First-principles data

Crystal  System  Method  Remark  Binding energy (positive if bound) relative to 2 separate atoms of interstitial H 5.5 Å into the Si (Fermi level at the VBM of Si) [eV]  Binding energy (positive if bound) relative to 2 separate atoms of interstitial H 5.5 Å into the Si (Fermi level at mid-gap of Si) [eV]  Binding energy (positive if bound) relative to 2 separate atoms of interstitial H 5.5 Å into the Si (Fermi level at the CBM of Si) [eV]
regular Si-Si bond with 2 added H in the interfacial region of Si4O5N2 on Si(001)  0.1 Å into the a-Si4O5N2 from interface 2  HSE06 hybrid DFT  one site in one model; a lower state of another sort isn't counted; not checked against measurements  0.81  1.94  1.89